| compound | space group | system | method | remark | result |
|---|---|---|---|---|---|
| In3Sc4N7 | R3m | - | DFT (PBE) | - | direction-averaged hole mass m_h (harmonic mean) 0.430 m_e; energy per atom referenced to the R-3m-ordered phase with 14% unlike pairs 8.301 meV per atom |
| Zn3Mg2S5 | R3m | -1.5% biaxial strain parallel to (0001) | DFT (PBE) | - | direction-averaged hole mass m_h (harmonic mean) 0.521 m_e |
| tetragonal perovskite TiBaO3 | - | -1% [100] uniaxial strain | DFT (PBE) | doubtful | direction-averaged hole mass m_h (harmonic mean) 1.289 m_e |
| Cu3K3As2 | R-3m | - | r2SCAN meta-GGA | - | direction-averaged hole mass m_h (harmonic mean) 0.907 m_e |
| Sb4GaVO10 | Cm | - | DFT (PBE) | doubtful | direction-averaged hole mass m_h (harmonic mean) 3.096 m_e |
| GeSb2STe3 | - | sheet | DFT (PBEsol) | doubtful: the k-points may have missed a band edge, or a crossing of bands | direction-averaged hole mass m_h (harmonic mean) 0.177 m_e |
| ZnMg2O3 | P-3m1 | +1% biaxial strain parallel to (0001) | DFT-LDA | - | direction-averaged hole mass m_h (harmonic mean) 1.086 m_e; strain energy 2.188 meV per atom; average in-plane stress (tensile positive) 3.846 GPa |
| AlIn3O6 | Cm | - | DFT (PBEsol) | doubtful | direction-averaged hole mass m_h (harmonic mean) 1.999 m_e |
| SrAl2HfO6 | P4/mmm | - | DFT (PBE) | - | direction-averaged hole mass m_h (harmonic mean) 0.828 m_e |
| theta-Al2O3 | - | strained +3% in shear between [010] and [100] | AM05 | - | direction-averaged hole mass m_h (harmonic mean) 3.810 m_e; strain energy 3.063 meV per atom; tangential stress 3.446 GPa |
| SnHfO4 | P21212 | - | DFT (PBEsol) | doubtful | direction-averaged hole mass m_h (harmonic mean) 2.342 m_e |
| ZrMgO3 | I4/mcm | - | DFT (PBE) | doubtful | direction-averaged hole mass m_h (harmonic mean) 0.863 m_e |